{"formula": "tetragonal MnIr4(001) surface", "sg": "I4/m", "case": "thickness t = 5.7 Å", "xc": "DFT-HSE06", "remark": "not the ground state; doubtful: it includes the strain energy of another functional's geometry", "surface energy [J/m²]": 2.96}
{"formula": "hexagonal Zr3Ti3Ge2Si(10-10) surface", "sg": "P-62m", "case": "thickness t = 12.1 Å", "xc": "PET-OMat-S (machine-learned potential)", "surface energy [J/m²]": 1.93}
{"formula": "trigonal WTi2O6(10-10) surface", "sg": "P-31m", "case": "thickness t = 12.9 Å", "xc": "PET-OMat-S (machine-learned potential)", "surface energy [J/m²]": 1.39}
{"formula": "Co4CuGa5", "sg": "P4/mmm", "case": "(110) surface, 8.0 Å film", "xc": "DFT-HSE06", "remark": "doubtful: it includes the strain energy of another functional's geometry", "surface energy [J/m²]": 0.78}
{"formula": "rutile-type SiO2(110) surface", "case": "thickness t = 8.9 Å", "xc": "HSEsol", "remark": "doubtful: it includes the strain energy of another functional's geometry", "surface energy [J/m²]": 1.61, "measured": "SiO2 (phase not stated): mean surface energy 0.287 J/m² (surface free energy in vacuo)"}
{"formula": "monoclinic Nb3Rh7(100) surface", "sg": "C2/m", "case": "thickness t = 6.9 Å", "xc": "r²SCAN+D3(BJ)-ATM", "surface energy [J/m²]": 2.75}
{"formula": "rhombohedral Ti6WO12(10-11) surface", "sg": "R-3", "case": "thickness t = 11.3 Å", "xc": "DFT-r2SCAN", "remark": "doubtful", "surface energy [J/m²]": 1.08}
{"formula": "orthorhombic Ca2LaIr(100) surface", "sg": "Pnma", "case": "thickness t = 11.3 Å", "xc": "HSE12s", "remark": "doubtful: it includes the strain energy of another functional's geometry", "surface energy [J/m²]": 0.82}